Computed values

[PET-OMAD-S (machine-learned potential)] LiCuGa2Se4 [I-42m]: volume = 22 Å³ per atom
[vdW-DF2] hexagonal Mg3BN3 [P63/m, no. 176]: calculated band gap = 2.4 eV
[r2SCAN] monoclinic CaCd2Ga2N4 [Cm, no. 8]: density = 6.150 g/cm³, mean distance to the nearest neighbour = 2.072 Å, lattice constant a = 11.94 Å, lattice constant b = 3.335 Å, lattice constant c = 8.316 Å, β of the conventional cell = 131.3 °
[PBEsol] trigonal ScTlGeCl6 [P312, no. 149]: energy of formation = -1.5 eV per atom
[PBEsol] monoclinic Nb4Co5Ir3 [P2/m, no. 10] (remark: doubtful: the cell and its end members may not have kept one structure): energy of mixing from NbCo2 and NbIr2 in the Fd-3m structure = -68.34 meV/atom
[HSE12+SOC] orthorhombic SrLuAgSe3 [Cmcm, no. 63]: volume = 25 Å³ per atom
[HSE06] tetragonal AgCu2AsO4 [I-42m, no. 121] (remark: doubtful: it relaxed to a cell whose proportions differ from the given one's by over 8%): volume = 13 Å³ per atom
[r2SCAN] orthorhombic Na3InP2 [Ibam, no. 72], -1% biaxial strain in the (001) plane: longest distance from Na to its first shell of neighbours = 3.669 Å, strain normal to the (001) plane = 0.842 %